Simulation summary

Within DFT (r2SCAN), N at the [001] Σ13 (320) symmetric tilt grain boundary in fcc Cu (solute coverage of one atom per 0.69 nm²) (remark: not checked against measurements) is found to have a free-surface segregation energy from an interstitial site in bulk Cu (negative if bound) (solute left where the cleavage finds it) of -1.05 eV.

B solute atom at a CSL interface of Cu(111) and Ru(0001) (interfacial solute density of one atom per 0.72 nm², 13:12 surface cells in coincidence at 16.1°, ruthenium layer strained by -2.7% and -2.7%) was studied in DFT (r2SCAN) (remark: not checked against measurements; an idealized interface, with no sites tried inside the Ru; the conductor would break within itself first), where its free-surface segregation energy from an interstitial site in bulk Cu (negative if bound) (solute on the Ru fracture surface) equals -1.56 eV.

Within DFT (r2SCAN), C-doped Cu(111)/bcc Ta(110) coincidence interface (interfacial solute density of one atom per 0.78 nm², 14:10 surface cells in coincidence at 10.2°, tantalum layer strained by 3.1% and -2.7%) (remark: not checked against measurements; an idealized interface, with no sites tried inside the Ta; the conductor would break within itself first) is found to have a free-surface segregation energy from an interstitial site in bulk Cu (negative if bound) (solute on the Cu fracture surface) of -0.28 eV.